We ran SevenNet-0 (machine-learned potential) on ZrTaFe2 (P4/mmm) (on the lattice of ZrTaRu2) (remark: without LO-TO splitting) and found that its highest zone-center phonon frequency is 152 cm⁻¹.